Computed values

formula	space group	functional	surface energy [J m⁻²]
orthorhombic Ti₂Ir₂PtZn(111)	Cmmm	r2SCAN meta-GGA	1.83